DFT results

## Cu in place of one Al atom 5.7 Å below the Al-terminated NiAl(100) surface
rev-vdW-DF2 results
remark: this method missed its lab check on pure metals; the clean slab may be magnetic
ΔE_sub (Cu from Cu(s), Al to Al(s)): 1.07 eV